DFT-PBEsol predicts that Au₄CuAl (Cmmm) has a lowest optical phonon at the zone centre (negative if imaginary) of 66.83 cm⁻¹, an electron-phonon coupling constant λ of 0.400 and an electrons' mean free path at 300 K of 11.76 nm. DFT-PBEsol gives Be₂Zn₂S₃Se (Pm) a lowest optical phonon at the zone centre (negative if imaginary) of 63.92 cm⁻¹, a mean electronic relative permittivity of 6.055 and a long-wavelength refractive index (mean over directions) of 2.461. N12 predicts that Ba₂ScSbO₆ (Fm3̄m) has a lowest optical phonon at the zone centre (negative if imaginary) of 102.1 cm⁻¹, a mean electronic relative permittivity of 4.390, a long-wavelength refractive index (mean over directions) of 2.095 and a birefringence (extraordinary less ordinary index) of 0.000. DFT-PBEsol gives ScCu₄Cd (F4̄3m) a lowest optical phonon at the zone centre (negative if imaginary) of 111.7 cm⁻¹. DFT-PBEsol gives YZn₃P₃ (P6₃/mmc) a lowest optical phonon at the zone centre (negative if imaginary) of -33.40 cm⁻¹. DFT-r2SCAN gives rock-salt ScSe (Fm3̄m) (+2% (001) biaxial strain, out-of-plane dimension fixed) a lowest optical phonon at the zone centre (negative if imaginary) of 207.2 cm⁻¹. DFT-r2SCAN predicts that Ba₂LaZrO₆ (C2/m) (uniaxial strain ε = -1.6% along [010]) has a lowest optical phonon at the zone centre (negative if imaginary) of 71.69 cm⁻¹. DFT-r2SCAN predicts that Ca₄SeTe₃ (Cmmm) (uniaxial strain ε = -1.5% along [010]) has a lowest optical phonon at the zone centre (negative if imaginary) of 62.61 cm⁻¹, a mean electronic relative permittivity of 5.755 and a long-wavelength refractive index (mean over directions) of 2.399. DFT-r2SCAN predicts that CdZn₄Se₄Te (Cm) (cell parameters taken from MgZn₄Se₄Te) has a lowest optical phonon at the zone centre (negative if imaginary) of 45.16 cm⁻¹, a mean electronic relative permittivity of 6.761 and a long-wavelength refractive index (mean over directions) of 2.600. DFT-PBEsol gives SrMgPd₆ (P4/mmm) a lowest optical phonon at the zone centre (negative if imaginary) of 76.34 cm⁻¹, a resistivity from phonons at 300 K (in the basal plane) of 18.86 μΩ cm, a resistivity from phonons at 300 K (along c) of 17.73 μΩ cm, an electron-phonon coupling constant λ of 0.266 and an electrons' mean free path at 300 K of 10.22 nm. SevenNet-0 (machine-learned potential) predicts that ZrRu2Zn (P4/mmm) has a lowest optical phonon at the zone centre (negative if imaginary) of 67.01 cm⁻¹. r²SCAN+D3(BJ) gives SiBr₂Cl (C2/m) (under 2 GPa pressure) a lowest optical phonon at the zone centre (negative if imaginary) of 34.43 cm⁻¹.